[DFT (PBEsol)] In5Ga2As2Sb5 (space group R3m), neutral V_Sb center (site 1 of 5), 42-atom simulation cell, with respect to the elemental phases (remark: doubtful: it relaxed to a cell whose proportions differ from the given one's by over 8%): formation energy = 1.8 eV
[optB86b-vdW] V5Ru6Si (space group Cmmm), neutral V vacancy (next to 8 Ru and 6 V), 36-atom cell, from the pure elements (remark: doubtful: it includes the strain energy of another functional's geometry): formation energy = 1.4 eV
[mBEEF] In6AlSb7 (space group Imm2), neutral V_In center (site 3 of 3), 28-atom simulation cell, with respect to the elemental phases (remark: doubtful: it includes the strain energy of another functional's geometry): formation energy = 2.9 eV
[r2SCAN+SOC] Zr5Ni2 (space group P-1), neutral Ni_Zr center (site 3 of 3), zirconium-rich, 28 atoms/cell (remark: doubtful: it includes the strain energy of another functional's geometry): formation energy = 1.1 eV
[hybrid DFT (HSE06)] RuRh4 (space group C2/m), neutral Ru_Rh center, rhodium-rich, 30 atoms/cell (remark: doubtful: it includes the strain energy of another functional's geometry): formation energy = -0.1 eV
[r2SCAN+rVV10] Sr2CoCuP2 (space group P-6m2), neutral V_Sr center, 24-atom simulation cell, with respect to the elemental phases (remark: doubtful): formation energy = 2.7 eV
[DFT (PBEsol)] Ca2Ga2Al5 (space group P4/mmm), neutral Ga_Al center (10-fold site), 36-atom simulation cell, with respect to the elemental phases: formation energy = -0.1 eV
[DFT (r2SCAN)] CdMg4ZnO6 (space group Cm), neutral Cd_i center, 36-atom simulation cell, with respect to the elemental phases: formation energy = 4.3 eV